yttrium gold arsenide (YAuAs2) (#129) | DFT (PBE) | near-Fermi-level density of states (DOS, window half-width ≈ 0.2 eV) 0.323 states/eV per atom
TaNbCN (#156), +2.4% biaxial strain in the (0001) plane | DFT (PBE) | near-Fermi-level density of states (DOS, window half-width ≈ 0.2 eV) 0.649 states/eV per atom | elastic strain energy 7.414 meV atom⁻¹ | mean in-plane stress σ∥ (positive = tensile) 3.218 GPa